DFT results

Within LAK on r²SCAN geometries, an O atom (bonded to 2 Ga and 1 Zn; 2.93 Å from the defect) at an O vacancy (charge 0; the missing O was bonded to 2 Ga and 1 Zn; nearest metals Zn at 1.5 Å, Ga at 1.6 Å, Ga at 2.5 Å, Zn at 3.0 Å and Ga at 3.3 Å) in amorphous Ga-Zn-O with Ga:Zn = 1:1 (remark: such values missed their lab check; a learned potential made the glass) is found to have a quadrupole coupling C_Q of ¹⁷O of 5.69 MHz.